Computed values

formula & symmetry & case & method & remark & lowest eigenvalue of the saddle-point elastic dipole tensor relative to the orientation-averaged ground state (positive for lattice expansion) [eV] & intermediate principal value of the saddle-point elastic dipole tensor relative to the orientation-averaged ground state (positive = expansive) [eV] & largest eigenvalue of ΔP$_{ij}$ = P$_{ij}$(saddle) − ⟨P$_{ij}$(ground state)⟩ averaged over orientations (positive for lattice expansion) [eV] \\
\hline
wurtzite ZnO & P63mc & In migration by the vacancy mechanism, path: the lowest for long-range travel within one plane, on Zn's site, paired with a vacancy of Zn, charge -1 & HSE06 & a rival form or path lies close; not checked against measurements & -1.8 & 1.3 & 6.1 \\
4H-SiC & - & Si-vacancy-assisted migration of Si-site Al, path: the lowest for long-range travel within one plane, charge -1 & PBEsol & a rival form or path lies close; the pair may not be bound; the supercell may bias an open shell's anisotropy; not checked against measurements & 3.0 & 8.1 & 31.2 \\
alpha-Al$_2$O$_3$ & R$\bar{3}$c, #167 & Al-vacancy-assisted migration of Al-site Sc, path: the lowest for long-range travel, charge -3 & r²SCAN & a rival form or path lies close; not checked against measurements & -0.6 & 9.3 & 14.5 \\
MnP-type NiSi & Pnma & B migration by the interstitial mechanism, path: the lowest for long-range travel along one line & PBEsol & a rival form or path lies close; not checked against measurements & -4.9 & 4.9 & 13.6 \\
rock-salt TiC & - & C-vacancy-assisted migration of C-site B, path: the lowest for long-range travel & RPBE & a rival form or path lies close; not checked against measurements & -6.1 & 3.0 & 24.6 \\
fcc Rh & - & Rh-vacancy-assisted migration of Rh-site Ru, path: the lowest for long-range travel & PBEsol & a rival form or path lies close; this method missed its lab check & 0.0 & 2.4 & 13.3 \\
hexagonal close-packed Ru & - & diffusion of interstitial B, path: the lowest for long-range travel along one line & r²SCAN & the same calculation in PBEsol missed its lab check & -12.8 & 11.5 & 11.5 \\
alpha-Ti & P6$_3$/mmc, #194 & Ti-vacancy-assisted migration of Ti-site Ge, path: the lowest for long-range travel within one plane & RPBE & a rival form or path lies close; the same calculation in PBEsol missed its lab check & -1.3 & -0.5 & 8.3 \\
beta-Si$_3$N$_4$ & - & diffusion of interstitial Sn, path: the lowest for long-range travel along one line, charge 0 & PBEsol & not checked against measurements & -2.3 & 0.0 & 0.0 \\
zinc-blende SiGe & F-43m & Zn migration by the interstitial mechanism, an ordered alloy, path: the lowest for long-range travel, charge 0 & r²SCAN & not checked against measurements & -8.3 & 6.1 & 6.1 \\
monoclinic ZrO2 & P21/c & Sn migration by the interstitial mechanism, path: the lowest for long-range travel along one line, charge +4 & DD-r2SCAN & not checked against measurements & 0.4 & 5.0 & 18.8 \\
diamond cubic Si & Fd-3m & C migration by the vacancy mechanism, path: the lowest for long-range travel, on Si's site, paired with a vacancy of Si, charge -1 & DD-r2SCAN & a rival form or path lies close; the same calculation in r2SCAN missed its lab check & -27.6 & -0.4 & 13.8 \\